hybrid DFT (HSE06) run on diamond cubic Si [Fd-3m], As on Si's site next to interstitial C, charge 0, spin 1/2, about Cs symmetry, nucleus: Si with 4 Si at 2.35 to 2.36 Å, 3.32 Å from the atom with the most spin, mean of 2 alike (remark: sensitive to the k-mesh) finished: net spin on the atom (in its Voronoi cell) = 0.032 electrons, net s spin on the atom (in its PAW sphere) = 0.004 electrons, net p spin on the atom (in its PAW sphere) = 0.012 electrons, net d spin on the atom (in its PAW sphere) = 0.001 electrons
RPBE + dilute-defect thermodynamics with r2SCAN vibrations run on Al₃Pd₂ [P-3m1, No. 164], aluminum self-interstitial, in an open site, not as a dumbbell, lowest such form found (remark: not checked against measurements) finished: log10 of the equilibrium concentration per lattice site at 400 °C (stoichiometric crystal) = -3.4, log10 of the equilibrium concentration per lattice site at 400 °C (0.2 at.% excess Al) = -3.0, log10 of the equilibrium concentration per lattice site at 400 °C (0.2 at.% excess Pd) = -3.8